Computed values

compound & space group & system & theory & remark & harmonic mean of the directional hole effective masses [mₑ] \\
\hline
cubic BAs & No. 216 & P = 2.5 GPa & DFT (PBE) & - & 0.232 \\
trigonal SnO$_2$ & No. 164 & - & DFT-LDA & doubtful & 2.982 \\